Compound	System	Method	Remark	Result
aqueous-phase scission of the germanium–silicon bond in Ge(SiH₃)(OH)₂-SiH₃ (a molecular model for SiGe) by the HF₂⁻ ion	2 additional explicit H₂O, etchant at 1 mol L⁻¹, alternative pathway (associative) rather than the lowest found	ωB97M-V/C-PCM//B3LYP-D4	this method missed its lab check; ωB97M-V's barriers for Ge and SiGe are far above those from measured etch rates	maximum Gibbs energy rise from the reactants or any minimum to a later transition state at 25 °C 133.2 kJ/mol
polar orthorhombic (Pca21) ZrO₂ with Ba on 3.12% of the cation sites and compensating vacancies on 1.56% of the O sites	(111)-oriented film at +3% epitaxial strain, biaxial, one Zr₃₁BaO₆₃ special quasirandom structure, uniform switching in which polar layers become spacers and vice versa	PBEsol	the same calculation in r2SCAN+rVV10 missed its lab check; real films switch at far lower fields	homogeneous-switching coercive field from the path's steepest slope, forward 4.9 MV/cm; intrinsic coercive field from the maximum slope of the switching path, backward 4.1 MV/cm
4H-SiC(0001), with one H on each top Si atom, after adsorbing 1.0 HF per nm²	0.98 nm² cell	r2SCAN+rVV10	a rebuilt layer, which a real surface needn't reach; on the hexagonally stacked one of this polytype's two terraces	n_bb,broken per simulation cell 1
Rh(CH₂CHCH₂)₃(ads) → Rh(CH₂CHCH₂)₂(CH₂CHCH)(ads) + H(ads) on Rh(111) at a H precoverage of 5.1 nm⁻²	lateral cell area: 1.57 nm²	harmonic transition-state theory on RPBE//rev-vdW-DF2	any barrier to entering the layer is left out; may be too fast, as any rise to the separated fragments isn't counted	log10 of the reactive sticking coefficient at 300 °C, neglecting site blocking by the layer -12.8